First-principles data

| formula | functional | remark | result | experiment |
|---|---|---|---|---|
| orthorhombic YTiO3 | PBE0 | the highest polar mode's | zone-center transverse-optic mode frequency ωTO 561 cm⁻¹ | - |
| ceria (CeO2) | PBE+D3 | - | zone-center transverse-optic mode frequency ωTO 267 cm⁻¹ | zone-centre TO phonon = 275 cm⁻¹ (fluorite) |
| zircon-type yttrium phosphate | LDA | the highest polar mode's | zone-center transverse-optic mode frequency ωTO 1061 cm⁻¹ | - |
| Si (silicon) | PET-OMat, harmonic, on a structure that the potential relaxed and DFT didn't | - | zone-center transverse-optic mode frequency ωTO 506 cm⁻¹; zone-center LO phonon frequency 506 cm⁻¹ | zone-centre TO phonon = 522 cm⁻¹ (Raman scattering), zone-centre LO phonon = 15.53 THz, or 518 cm⁻¹ (diamond) |